CdNi$_6$Y$_{12}$ [Im$\bar{3}$]; r²SCAN; volume: 24.2 Å^3/atom
Ti4N [P2/m]; r²SCAN; elongation of the equilibrium crystal habit: 1.02; flatness of the equilibrium crystal shape: 1.07; Wulff area ratio A$_{hkl}$/A$_{total}$ for the dominant form: 26 %; ⟨γ⟩_Wulff: 2.257 J/m2; E$_{form}$ (5 nm NP): -0.586 eV atom⁻¹; Wadell sphericity of the Wulff polyhedron: 0.94
Cu2Ge3O8 [C2/m]; r²SCAN+rVV10; max. atomic moment: 0.70 μB; saturation magnetization: 0.00 T; lowest energy among non-FM spin configurations, referenced to FM: -5 meV per magnetic atom
Zr$_3$GeN$_2$ [P6$_3$/mmc], neutral N vacancy; r²SCAN; vacancy-induced change in total magnetic moment: 0.00 μB
chalcopyrite BeGeP$_2$(1 1 1); r²SCAN+rVV10 (remark: may be polar); surface energy γ: 1.45 J/m2
Rb3Pd4F12 [Im-3m], (100) surface; r²SCAN+rVV10; surface energy γ: 0.50 J/m2
MgO [F-43m]; r²SCAN; net magnetic moment μ: 0.00 μB/atom
PaSr$_2$O$_4$ [Pbam]; r²SCAN+rVV10; modulus of rigidity (G): 53 GPa; Young's modulus E: 136 GPa